Within LDA on PBEsol geometries, C atoms dispersed at random in the lattice interstices of cubic CoSi₂ in Fm3̄m, no. 225 (5.8 per 100 lattice sites, begun on the site that a learned potential chose) (remark: the interstitials may not be on their most stable site; many defects may have changed form on relaxing; not fully relaxed) is found to have a change in energy per interstitial if begun instead near sites of Co, with those atoms pushed between the sites of -0.04 eV and a ΔE/interstitial, DFT-search starting site minus original starting site of -0.24 eV.